Calculated properties

formula; case; theory; remark; result
interstitial hydrogen near the Si(001)/SiO2 interface (model 3); distance to interface 1 = 1.3 Å, in a-SiO2, CN(Si) = 1 at q = +1, CN(Si) = 1 at q = -1; HSE06; "one site in one model; one charge is only metastable; its rebonding leaves an atom further out short of a bond; the H stays a proton, with its electrons on the stack's own atoms; this method missed its lab check"; "transition level above valence band of Si (+1/0) 1.45 eV; transition level below conduction band of Si (+1/0) -0.33 eV; transition level above valence band of amorphous SiO2 (+1/0) 4.96 eV; transition level below conduction band of amorphous SiO2 (+1/0) 2.51 eV; transition level above valence band of Si (0/-1) 1.14 eV; transition level below conduction band of Si (0/-1) -0.01 eV"
near-interface N vacancy with incorporated H in the Si3N4/Si(001) stack; 0.3 Å from interface 1 on the amorphous Si3N4 side; HSE06; "one site in one model; a metastable level; the passivant doesn't stay bonded at the defect; the defect moves or rebonds away from this site; includes a wider rearrangement of the stack; this method missed its lab check"; transition level above valence band of Si (+2/+1) 1.06 eV
Si vacancy with added H near the interface of HfSiO4 on Si(001); interface 1 (HfSiO4 on the upper Si(001) face), 3.1 Å into the Si; HISS; "one site in one model; its depth differs with its charge; the same calculation in HSE06 missed its lab check"; transition level above valence band of Si (+1/0) 0.37 eV
regular Si-Si bond with added H and Cl near the interface of Si4O5N2 on Si(001); 1.0 Å from interface 1 on the Si side; HSE06; "one site in one model; one charge is only metastable; its rebonding leaves an atom further out short of a bond; the defect moves or rebonds away from this site; this method missed its lab check"; transition level above valence band of Si (-1/-2) 1.64 eV
interstitial O near the interface of Hf0.5Zr0.5O2/SiO2 on Si(001); 1.5 Å into the amorphous SiO2 from interface 2, the first interface of SiO2 with Hf0.5Zr0.5O2, bonded to 1 O + 1 Si at charge 0, bonded to 2 Si at charge -2; TASK; "one site in one model; one charge is only metastable; the defect moves or rebonds away from this site; its depth differs with its charge; the same calculation in HSE06 missed its lab check"; transition level above valence band of Si (0/-1) -0.74 eV
an O vacancy with 2 N in place of 2 O beside it near the interface of HfO2 on Si(001); 0.3 Å into the amorphous HfO2 from interface 1, the upper (001) face of Si against HfO2; r²SCAN; "one site in one model; a metastable level in HSE06; includes a wider rearrangement of the stack; its rebonding leaves an atom further out short of a bond; the same calculation in HSE06 missed its lab check"; transition level above valence band of Si (-1/-2) 0.69 eV
O-vacancy defect near the interface between Al2O3 and Si(001); 0.5 Å on the Al2O3 side of interface 2, the lower Si(001)/Al2O3 interface, site bonded to 1 Al, 1 Si; r²SCAN; "one site in one model; one charge is only metastable; includes a wider rearrangement of the stack; not converged with the cell's size; a lower structure may be missing; the same calculation in HSE06 missed its lab check"; transition level above valence band of Si (+2/0) -0.53 eV
V_O near the interfaces of a ZrO2/SiO2 bilayer on Si(001); a-ZrO2 region, 1.8 Å from interface 3 (second interface of SiO2 with ZrO2), 3-fold coordinated to Zr; r²SCAN; "one site in one model; one charge is only metastable; the glass itself may hold the carrier; the same calculation in HSE06 missed its lab check"; transition level above valence band of Si (+1/0) 1.03 eV
near-interface H interstitial in Si2N2O/Si(001); 0.5 Å deep in the Si from interface 1, bonds to 1 Si at charge +1 vs. 1 Si at charge -1; r²SCAN; "one site in one model; a metastable level in HSE06; not converged with the cell's size; the same calculation in HSE06 missed its lab check"; transition level above valence band of Si (0/-1) 0.27 eV